Crystal, System, Method, Remark, Result
bare W(110) surface, "In atom (in C2H6In; bonded to 2 C, and to 4 W of the surface) of the adsorbed product of the step InMe3 → InMe2* + Me*, coverage 0.88 × 10¹⁴ cm⁻²", RPBE ΔSCF on r²SCAN+rVV10 geometries, not checked against measurements; the product may have lower forms, work-function-corrected In 3d5/2 core-level shift relative to In bonded to 3 C in gaseous InMe3 (adsorbate-free surface Φ added) -2.24 eV
structurally distorted (100)-oriented cubic TaN with a bare surface, "In atom (in Cl2In; bonded to 2 Cl, and to Ta of the surface) of reacted InCl3 (split into Cl2In (on Ta) and Cl (on Ta)), coverage 0.65 × 10¹⁴ cm⁻²", PBEsol ΔSCF on r²SCAN+rVV10 geometries, "not checked against measurements; the thin slab distorts; the surface is metastable, as it has a lower form; the slab is probably too thin, so it may be 0.4 eV off; other products may be lower", XPS chemical shift of In 3d5/2 vs. In bonded to 3 Cl in InCl3(g) (adsorbate-free surface work function added) -5.38 eV
bare In0.5Ga0.5As(110), "surface In atom (bonded to 3 As, and to Cl of the adsorbate; 0.5 Å below the adsorbate-free surface's top heavy atom) beside intact adsorbed HfCl4, coverage 0.69 per nm²", PBEsol ΔSCF on r²SCAN+rVV10 geometries, "its lab check passed, but had no case like this; the alloy is an ordered stand-in", EB(In 3d5/2) − EB(substrate In 3d5/2) 0.22 eV
bixbyite In2O3(111) fluorinated to 3.4 bridge-bonded F atoms nm⁻², "surface In atom (bonded to 5 O, and to 2 O of the adsorbate; 1.5 Å below the adsorbate-free surface's top heavy atom) beside reacted hexafluoroacetylacetone (enol) (split into C5HF6O2 (on In) and H (on O)), coverage 0.56 × 10¹⁴ cm⁻²", PBEsol ΔSCF on r²SCAN+rVV10 geometries, "its lab check passed, but had no case like this; other products may be lower", EB(In 3d5/2) − EB(substrate In 3d5/2) 0.67 eV
amorphous HfO2 surface at a coverage of 6.7 F atoms per nm², "In atom (bonded to 3 C, and to O of the surface) of intact adsorbed InMe3, coverage 0.84 × 10¹⁴ cm⁻²", HSE06 ΔSCF on r²SCAN+rVV10 geometries, "not checked against measurements; one small patch, and a learned potential made the glass; the surface is metastable, as it has a lower form", "BE(In 3d5/2) − BE(In 3d5/2, In bonded to 3 C in gaseous InMe3) -0.49 eV"
bare Ge(100) in the p(2×2) buckled-dimer reconstruction, "In atom (in C2H6In; bonded to 2 C, and to 2 Ge of the surface) of the adsorbed product of the step InMe3 → InMe2* + Me*, coverage 0.78 × 10¹⁴ cm⁻²", r²SCAN ΔSCF on r²SCAN+rVV10 geometries, not checked against measurements; the product may have lower forms, "BE(In 3d5/2) − BE(In 3d5/2, In bonded to 3 C in gaseous InMe3) -1.89 eV; initial-state contribution to the In 3d5/2 core-level shift relative to In bonded to 3 C in gaseous InMe3 0.57 eV; core-hole screening contribution to the In 3d5/2 BE shift, referenced to In bonded to 3 C in gaseous TMI -2.46 eV"
AlN(10-10) surface with every topmost Al capped by one NH2 and every topmost N by one H, "In atom (bonded to 3 C, and to N of the surface) of intact adsorbed InMe3, coverage 1.08 × 10¹⁴ cm⁻²", r²SCAN ΔSCF on r²SCAN+rVV10 geometries, not checked against measurements, "BE(In 3d5/2) − BE(In 3d5/2, In bonded to 3 C in gaseous InMe3) -2.63 eV; initial-state contribution to the In 3d5/2 core-level shift relative to In bonded to 3 C in gaseous InMe3 -1.44 eV; core-hole screening contribution to the In 3d5/2 BE shift, referenced to In bonded to 3 C in gaseous TMI -1.19 eV"